PBE0 run on Pb5SSe2Te2 [R3m], (11-20) surface, 8.8 Å film finished: electron affinity = 3.18 eV
PBE run on CdHg2S3 (cadmium mercury sulfide) [P3m1, #156], (11-20) facet, film thickness 8.5 Å finished: surface energy = 0.21 J/m2
LDA run on Sr2HfO4 [Pbam] finished: calculated widest gap near the Fermi level = 3.274 eV, calculated gap between filled and empty levels = 3.274 eV
rev-vdW-DF2 run on pyrochroite H2MnO2 [P-3m1, #164], isolated sheet, thickness of 2 layers (remark: not the ground state) finished: electron affinity = 2.03 eV
PBE run on CoCu [C2/m], (100) surface, 16.4 Å film finished: magnetic moment = 0.81 μB/atom
LAK run on hexagonal rhenium diboride, gallium incorporated on the boron sublattice (Ga_B), sublattice concentration 1/16 (remark: doubtful: it includes the strain energy of another functional's geometry) finished: substitution energy = 3.63 eV
LDA run on LaSiGeNbO8 [I-4m2, #119] finished: transverse speed of sound in a polycrystal = 3.707 km/s, elastic Debye temperature = 542.8 K
WC run on theta-aluminum(III) oxide(100), film thickness 5.8 Å finished: ionization potential = 7.14 eV